DFT results

r²SCAN run on Ag3InHfO5 (C2/m) finished: E_form = -1.62 eV/atom
r²SCAN+rVV10 run on Al2MoTe4 (P-1) finished: E_form = -0.44 eV/atom
r²SCAN run on TiPtCu2 (I-4m2) finished: E_form = -0.47 eV/atom
r²SCAN+rVV10 run on AuAl2TiS5 (Pmmm, no. 47) finished: E_form = -1.03 eV/atom